Relaxed structures from a DFT study of the aqueous cleavage of the Si-N bond of SiH(OH)2-NHSiH3 (a cluster model of silicon nitride) by OH⁻ with N(CH3)4⁺; 3 further explicit waters, its parts already together

They can include metastable forms and fragments. Learned potentials proposed many of the starting structures.

The reactants' complex (4 C, 26 H, 2 N, 6 O and 2 Si atoms, singlet), relaxed in B3LYP-D4 in a continuum of water:
40
pbc="F F F"
O -0.23 1.765 1.499
Si -1.716 1.272 0.952
O -1.83 1.064 -0.631
N -1.995 -0.181 1.859
Si -1.319 -0.667 3.369
O -3.979 2.047 -1.87
C 0.693 -2.339 0.219
N 1.815 -1.468 -0.259
C 1.321 -0.583 -1.363
C 2.304 -0.619 0.876
C 2.935 -2.325 -0.764
O -2.291 -1.275 -1.782
O -0.246 2.305 -2.31
O 1.397 3.057 -0.285
H 0.354 2.277 0.887
H -2.695 2.316 1.382
H -4.027 2.985 -1.634
H -2.723 -0.794 1.49
H 0.069 -1.191 3.26
H -2.165 -1.747 3.94
H -1.271 0.466 4.331
H -3.179 1.701 -1.378
H 1.067 -2.977 1.028
H -0.117 -1.696 0.582
H 0.347 -2.952 -0.622
H 0.982 -1.216 -2.191
H 0.489 0.017 -0.98
H 2.144 0.064 -1.687
H 2.644 -1.279 1.682
H 1.476 0.012 1.217
H 3.132 0.001 0.512
H 3.743 -1.672 -1.113
H 3.285 -2.96 0.058
H 2.558 -2.941 -1.589
H -1.487 -1.804 -1.693
H -2.081 -0.41 -1.321
H -0.767 3.015 -2.712
H -0.88 1.833 -1.682
H 1.393 4.02 -0.184
H 0.848 2.877 -1.093

The products' complex (4 C, 26 H, 2 N, 6 O and 2 Si atoms, singlet), relaxed in B3LYP-D4 in a continuum of water:
40
pbc="F F F"
O -1.944 -1.12 2.706
Si -2.794 -0.579 1.392
O -2.402 -1.273 0.01
N 0.785 -1.458 2.252
Si 1.561 -2.536 3.369
O -2.58 1.074 1.373
C 1.158 0.714 -2.466
N 1.589 1.11 -1.086
C 2.553 0.094 -0.552
C 0.386 1.182 -0.194
C 2.256 2.451 -1.136
O -0.184 -2.617 -0.389
O -2.456 -0.048 -2.269
O -2.978 2.322 -1.072
H -0.957 -1.22 2.592
H -4.213 -0.835 1.772
H -1.033 -2.092 -0.237
H 1.179 -0.518 2.187
H 1.54 -1.91 4.714
H 0.788 -3.802 3.386
H 2.977 -2.866 3.041
H -2.752 1.539 0.52
H 0.451 1.464 -2.838
H 2.045 0.67 -3.109
H 0.675 -0.268 -2.412
H 2.852 0.395 0.458
H 3.424 0.059 -1.217
H 2.052 -0.88 -0.524
H -0.102 0.203 -0.183
H -0.297 1.94 -0.593
H 0.714 1.456 0.815
H 2.561 2.726 -0.12
H 1.54 3.181 -1.531
H 3.132 2.38 -1.793
H 0.219 -2.218 -1.174
H 0.645 -1.82 1.299
H -3.191 -0.422 -2.776
H -2.456 -0.552 -1.382
H -2.84 1.501 -1.616
H -3.903 2.57 -1.218

An intermediate (4 C, 26 H, 2 N, 6 O and 2 Si atoms, singlet), relaxed in B3LYP-D4 in a continuum of water:
40
pbc="F F F"
O -0.757 -2.925 -1.005
Si 0.819 -2.446 -0.259
O 0.05 -2.022 1.207
N 1.032 -1.251 -1.514
Si 2.408 -0.255 -1.774
O 2.387 -1.95 0.49
C -1.856 3.177 0.664
N -1.316 1.861 0.196
C -1.07 1.915 -1.282
C -0.027 1.568 0.905
C -2.306 0.776 0.497
O 0.882 -0.805 3.528
O -2.524 -1.448 -2.372
O 3.157 0.031 2.093
H -1.089 -3.775 -0.686
H 1.32 -3.853 -0.379
H -0.914 -2.061 1.128
H 0.293 -1.18 -2.211
H 2.654 0.769 -0.725
H 2.157 0.495 -3.04
H 3.682 -1.001 -1.963
H 3.031 0.858 1.605
H -2.795 3.377 0.133
H -2.033 3.117 1.744
H -1.117 3.956 0.44
H -0.344 2.711 -1.484
H -0.676 0.945 -1.602
H -2.021 2.126 -1.785
H -0.223 1.534 1.983
H 0.689 2.364 0.669
H 0.346 0.6 0.557
H -1.9 -0.174 0.136
H -2.461 0.739 1.581
H -3.245 1.009 -0.018
H 0.54 -1.266 2.726
H 1.704 -0.391 3.189
H -1.873 -2.01 -1.867
H -2.594 -1.872 -3.24
H 2.882 -0.687 1.452
H 3.107 -2.56 0.281
